DFT results

Nb3Rh on amorphous Al2O3 was studied in DFT-r2SCAN (remark: a learned potential made the glass; this method failed a lab check: effective work function on HfO₂), where its EWF equals 4.051 eV.
Fe3Mo on amorphous ZrO2 was studied in DFT-r2SCAN (remark: a learned potential made the glass; this method failed a lab check: effective work function on HfO₂), where its EWF equals 4.221 eV.
tantalum trialuminide/a-HfO2 was studied in DFT-r2SCAN (remark: a learned potential made the glass; this method failed a lab check: effective work function on HfO₂), where its EWF equals 3.571 eV.
crystalline TaVN2 on amorphous HfO2 with 7 O/nm² between them was studied in DFT-r2SCAN (remark: a learned potential made the glass; this method failed its lab check), where its EWF equals 5.187 eV.
crystalline hafnium nitride/a-HfSiO4, with 7 interfacial O atoms per nm² was studied in DFT-r2SCAN (remark: a learned potential made the glass; this method failed its lab check), where its EWF equals 4.375 eV.
Within DFT-r2SCAN, Ni3Sb/a-SiO2 (remark: a learned potential made the glass) is found to have an EWF of 4.312 eV, a work function of the separated electrode of 4.512 eV and an unrelaxed W_ad of 0.073 J/m^2.
Within DFT-r2SCAN, crystalline Ti3V/a-ZrO2, with 7 interfacial O atoms per nm² (remark: a learned potential made the glass; this method failed its lab check) is found to have an EWF of 3.529 eV.
Within DFT-r2SCAN, crystalline Ti3ZrN4/a-HfO2, with 2 interfacial O atoms per nm² (remark: a learned potential made the glass; this method failed its lab check) is found to have an EWF of 4.182 eV.
crystalline Nb3ScN4/a-HfO2, with 7 interfacial O atoms per nm² was studied in DFT-r2SCAN (remark: a learned potential made the glass; this method failed its lab check), where its EWF equals 5.214 eV.
Within DFT-r2SCAN, crystalline Ag3Ni/a-ZrO2, with 4.5 interfacial O atoms per nm² (remark: a learned potential made the glass; this method failed its lab check) is found to have an EWF of 5.413 eV.
Within DFT-r2SCAN, largely disordered BePt/a-HfO2, with 7 interfacial O atoms per nm² (remark: a learned potential made the glass; this method failed its lab check) is found to have an EWF of 5.147 eV.
AlCd/a-Al2O3 was studied in DFT-r2SCAN (remark: a learned potential made the glass; this method failed a lab check: effective work function on HfO₂), where its EWF equals 3.680 eV.
largely disordered Zr3Y on amorphous ZrO2 with 2 O/nm² between them was studied in DFT-r2SCAN (remark: a learned potential made the glass; this method failed its lab check), where its EWF equals 3.572 eV.
crystalline Sc on amorphous HfSiO4 was studied in DFT-r2SCAN (remark: a learned potential made the glass; this method failed its lab check), where its EWF equals 3.500 eV.
Within DFT-r2SCAN, largely disordered Sr3Pt on amorphous HfO2 with 2 O/nm² between them (remark: a learned potential made the glass; this method failed its lab check) is found to have an EWF of 3.333 eV.
Sc3In on amorphous HfO2 was studied in DFT-r2SCAN (remark: a learned potential made the glass; this method failed a lab check: effective work function on HfO₂), where its EWF equals 3.381 eV.